When CdHg2Zn3Se3S3 (space group Cm, No. 8) (superlattice, 1/1 stacking) is calculated with r²SCAN, the average distance from Se to its 4 nearest neighbors is 2.575 Å and the average distance from S to its 4 nearest neighbors is 2.453 Å. We ran PBEsol on Cd4S2TeSe (space group Pm, No. 6) (superlattice, 2/2 stacking) and found that its average distance from Se to its 4 nearest neighbors is 2.628 Å and its average distance from Te to its 4 nearest neighbors is 2.762 Å. When FeSeS (space group P2_12_12, No. 18) (superlattice, 2/2 stacking) is calculated with PBEsol, the average distance from Se to its 4 nearest neighbors is 2.350 Å. We ran PBEsol on Cu4O2SeS (space group P2) (1 + 1 superlattice) and found that its average distance from Se to its 4 nearest neighbors is 2.322 Å and its average distance from S to its 4 nearest neighbors is 2.276 Å. We ran PBE on Cd2Hg2S2TeSe (space group Pm, No. 6) (superlattice, 2/2 stacking) and found that its average distance from Se to its 4 nearest neighbors is 2.692 Å and its average distance from Te to its 4 nearest neighbors is 2.825 Å. When Rb2Li2SeS (space group P2_1/m, No. 11) (superlattice, 4/4 stacking) is calculated with r²SCAN, the average distance from Se to its 4 nearest neighbors is 2.655 Å and the average distance from S to its 4 nearest neighbors is 2.560 Å.